| crystal | theory | remark | adsorption energy (negative if bound) [eV] | formation energy (against CH4(g), NH3(g), SiH4(g), HF(g) and H2(g)) [eV] |
|---|---|---|---|---|
| SiF3N(CH3)2 adsorbed on Ni/Si-terminated NiSi(111) | optB88-vdW//rev-vdW-DF2 | the same calculation in rev-vdW-DF2 missed its lab check | -0.72 | -3.50 |